Calculations on Hf₃IrAl₃Si₂ (space group P6̄2m) with MACE-MPA-0 (machine-learned potential) (remark: without LO-TO splitting) yield a highest Γ-point phonon frequency of 355 1/cm.
Calculations on Zr3SeS5 (space group R3) (+1% biaxial strain in the (0001) plane, other dimensions held) with GLLB-SC yield a computed minimum direct band gap of 2.446 eV.
Calculations on In₃GaTeS₃ (space group Pm) with optB88-vdW yield a formation enthalpy of -0.57 eV atom⁻¹.
With r2SCAN, we obtain for CrHfAs2 (space group P-3m1) (-1% biaxial strain in the (0001) plane) an average DOS within approximately ±0.4 eV of the Fermi level of 0.399 states/eV per atom, a highest phonon frequency at q = 0 for the cell used in the calculation of 250.1 1/cm, a maximum local spin moment of 3.145 μ_B, a strain energy per atom of 2.064 meV/atom and a mean in-plane normal stress in the tension-positive convention of -1.832 GPa.
Calculations on Mg₄Zn₃O₇ (space group I4/mmm) with rigid-ion Morse (force field) (remark: without LO-TO splitting) yield a highest Γ-point phonon frequency of 686 1/cm.
With HSE06+D3(BJ), we obtain for CuSiO₃ (space group Pmma) (+0.5% biaxial strain in the (001) plane) (remark: not the ground state; without LO-TO splitting) a highest Γ-point phonon frequency of 1120 1/cm.
With r2SCAN, we obtain for BeMgCd₂Te₄ (space group P4̄2m) (+0.8% biaxial strain in the (001) plane) a strain energy per atom of 0.638 meV/atom and a mean in-plane normal stress in the tension-positive convention of 0.403 GPa.
Calculations on Hf3Zr3AuSn (space group R3) with LDA yield an average DOS within approximately ±0.4 eV of the Fermi level of 0.855 states/eV per atom.
Calculations on Ca₂MgO₃ (space group P3̄m1) with r2SCAN+D4 yield a hole effective mass (harmonic mean over directions) of 0.943 mₑ.
With mBEEF, we obtain for TaAlAg₄ (space group F4̄3m) a computed band gap E_g of 0.00 eV.
Calculations on Cd₄Al (space group Immm) with SCAN (remark: doubtful: it includes the strain energy of another functional's geometry) yield a formation enthalpy of 0.07 eV atom⁻¹.
With PBEsol, we obtain for LaPd₂Sb (space group R3̄m) a bulk modulus B of 89 GPa.
With BLYP, we obtain for CsRb₂KS₂ (space group P4̄m2) an elastic stiffness c44 of 4.42 GPa, a highest phonon frequency at q = 0 for the cell used in the calculation of 163.6 1/cm, a ν_H of 0.306, a v_L (polycrystal) of 2.890 km s⁻¹, an aggregate shear-wave velocity V_S of 1.527 km s⁻¹ and an elastic-constant Debye temperature T_D of 145.4 K.
With PET-MAD-S 1.6 (machine-learned potential), we obtain for Nb₂ZrC₃ (space group Immm) a formation enthalpy of -0.81 eV atom⁻¹.
Calculations on InCuHfSe3 (space group Cmcm) with PET-OMAD-S (machine-learned potential) (remark: without LO-TO splitting) yield a highest Γ-point phonon frequency of 211 1/cm.
With vdW-DF2, we obtain for Y₂PtP (space group Amm2) a volume per atom of 23.5 Å³/atom.
Calculations on Sr₂OPo (space group P4/nmm) with HSE06 yield a formation enthalpy of -2.24 eV atom⁻¹.
With SevenNet-l3i5 (machine-learned potential), we obtain for Cd₂Cu (space group I4/mmm) (remark: doubtful: it relaxed to a cell whose proportions differ from the given one's by over 8%) a lowest zone-centre optic mode frequency (negative when imaginary) of 67.43 1/cm.
With HSE06, we obtain for Mn₂CoAl (space group P4mm) (remark: doubtful: it relaxed to a cell whose proportions differ from the given one's by over 8%) a formation enthalpy of -0.18 eV atom⁻¹.
With r2SCAN, we obtain for Ag₄CuIn (space group P3m1) a formation enthalpy of 0.08 eV atom⁻¹.
With HSE06, we obtain for Sr₂BaPbS₄ (space group P2/m) a computed band gap E_g of 3.17 eV.
Calculations on As₂Se₃ (space group P3̄m1) (+2.4% biaxial strain in the (0001) plane, other dimensions held) with rVV10 yield a lowest zone-centre optic mode frequency (negative when imaginary) of -52.11 1/cm.
Calculations on FeTaO₄ (space group I4̄m2) with r2SCAN0 yield a maximum local spin moment of 4.250 μ_B. Measurements on FeTaO4 (P42/mnm) find an ordered moment of 2.96 μB (for Fe, 77 K).
With PET-MAD-S 1.6 (machine-learned potential), we obtain for LuScZnIn (space group I4/mmm) (+3% biaxial strain in the (110) plane, other dimensions held) (remark: without LO-TO splitting) a highest Γ-point phonon frequency of 170 1/cm.